Calculated properties

crystal; symmetry; system; theory; C_Q(¹⁴N) [MHz]; Voronoi spin population of the atom [electrons]
wurtzite AlN; P63mc; B on Al's site next to Ca on Al's site, charge 0, spin 1/2, about Cs symmetry, nucleus: N with 1 B at 1.44 Å, 2 Al at 1.89 Å and 1 Ca at 2.25 Å, 3.36 Å from the atom with the most spin; r2SCAN on HSE06 geometries; 1.02; 0.029
h-BN; -; pair made of a nitrogen antisite on the boron site and beryllium on the boron site, at the measured lattice, charge 0, spin 1/2, about Cs symmetry, nucleus: N with 1 N at 1.34 Å, 1 B at 1.45 Å and 1 Be at 1.59 Å, 1.34 Å from the atom with the most spin; r2SCAN on HSE06 geometries; 5.40; 0.167
GaN; -; pair made of cadmium on the gallium site and cadmium on the gallium site, charge +1, spin 3/2, about C1 symmetry, nucleus: N with 3 Ga at 1.94 to 1.96 Å and 1 Cd at 2.23 Å, 3.6 Å from the atom with the most spin; r2SCAN on HSE06 geometries; 0.74; 0.236